Computed values

Compound & Symmetry & Case & Functional & Remark & Result \\
\hline
Ir6FeTi & P-6m2, #187 & - & WC & not the ground state & net magnetization 0.26 μB per atom \\
inverse Heusler Fe2CoSi & F-43m & +1% biaxial strain in the (001) plane & LDA & - & density of states N(E) averaged over approximately E_F ± 0.2 eV 0.522 states/eV per atom; mean Fermi speed 3.405 10⁵ m/s; electron spin polarization in an energy window around E_F 11.30 %; largest atomic spin magnetic moment 2.487 μB; E_MCA (positive: easy axis, negative: easy plane) -0.006 meV/atom; volumetric magnetocrystalline anisotropy K_mc (positive for easy axis, negative for easy plane) -0.100 MJ/m³ \\
KBrCl6 & C2/m, #12 & - & HSE06 & doubtful: it includes the strain energy of another functional's geometry & ΔH_f -0.50 eV/atom \\
Pt3Ti & Pmmn, #59 & - & revTPSS & - & density of states N(E) averaged over approximately E_F ± 0.2 eV 0.432 states/eV per atom \\
ordered In0.25Ga0.75S & R3m, #160 & at 2 gigapascals & r²SCAN+D3(BJ) & - & a-axis lattice constant 3.614 angstrom; unit cell dimension c 45.72 angstrom; density 4.357 g cm⁻³; avg. NN distance r_NN 2.364 angstrom; shortest Ga–neighbor distance in the first coordination shell 2.329 angstrom; longest Ga bond length in the first coordination shell 2.592 angstrom \\
Na2MnTeO6 & R3 & spins alternating (10-11) planes & r2SCAN & - & net magnetization 0.00 μB per atom \\
Mn2LaSi2C & P4/mmm, #123 & non-spin-polarized & TM & - & density of states N(E) averaged over approximately E_F ± 0.4 eV 0.698 states/eV per atom \\
Sr2LuFeO6 & Fm-3m & - & LAK & - & ΔH_f -2.77 eV/atom \\
BiInS2 & R-3m, #166 & +2.4% (0001) biaxial strain, out-of-plane dimension fixed & r2SCAN & - & avg. NN distance r_NN 2.679 angstrom; shortest Bi–neighbor distance in the first coordination shell 2.793 angstrom; longest Bi bond length in the first coordination shell 2.793 angstrom \\
RbB3S5 & P1, #1 & - & PET-OMat-S (machine-learned potential) & - & min. optical phonon freq. at Γ (imag. as negative) 51.65 cm^-1 \\
Zn2Ag5Al & I4/mmm, #139 & - & r2SCAN & doubtful: the k-mesh, or the interpolation on it, may be too coarse & density of states N(E) averaged over approximately E_F ± 0.2 eV 0.219 states/eV per atom \\
Pd3Te8 & R-3, #148 & - & SCAN & - & density of states N(E) averaged over approximately E_F ± 0.4 eV 0.510 states/eV per atom \\
HfZr2VN4 & Cm & -1.5% uniaxial strain along [100] & r2SCAN & - & net magnetization 0.00 μB per atom \\
Ni4Co & R-3m, #166 & under uniaxial strain of -1.2% in the [0001] direction & PBEsol+SOC & - & density of states N(E) averaged over approximately E_F ± 0.2 eV 1.352 states/eV per atom; largest atomic spin magnetic moment 1.650 μB; maximum magnitude of the site-projected orbital moment 0.070 μB \\
LiRbGeF6 & P312, #149 & (11-20) biaxial strain, ε = +3% & mBEEF & - & median of the energy distribution of optical transitions 16.48 eV \\
Al5Ag3 & Pmmm, #47 & - & r2SCAN & - & density 5.758 g cm⁻³; avg. NN distance r_NN 2.843 angstrom; a-axis lattice constant 3.992 angstrom; unit-cell parameter b 4.049 angstrom; unit cell dimension c 8.179 angstrom; mean distance d_avg of the 12 nearest atoms from the Al site 2.859 angstrom \\
ordered Pb2MgSe2.5Te0.5 & P-3m1, #164 & (11-20) biaxial strain, ε = +2.4% & LDA & - & calculated bandgap 0.24 eV \\
Ni3CrS4 & P-43m, #215 & - & PBEsol & - & ΔH_f -0.59 eV/atom \\
CaFeOS & P21 & on the lattice of CaFeOSe & HSE06 & - & largest atomic spin magnetic moment 3.562 μB \\
Ag4Co & Ibam & +0.75% uniaxial strain along [100] & r2SCAN & - & net magnetization 0.38 μB per atom \\
ScTlF6 & R-3, #148 & - & HSE06 & doubtful: it relaxed to a cell whose proportions differ from the given one's by over 8% & calculated bandgap 6.25 eV \\
C16H4F6P2Se2 & P-1, #2 & at 3 gigapascals & HSE12 & - & calculated smallest valence-to-conduction band gap at the same k-point 2.156 eV; hole effective mass (harmonic mean over directions) 1.534 m_0 \\
YbRbBr3 & Pm-3m, #221 & - & PBEsol & 4f levels left out & VRH shear modulus G 13.08 GPa; Hill-averaged Young's modulus 33.47 GPa; c11 60.29 GPa; c12 7.75 GPa; c44 7.87 GPa \\
In2PdLu6 & P-62m, #189 & - & PBEsol & - & density of states N(E) averaged over approximately E_F ± 0.2 eV 1.244 states/eV per atom \\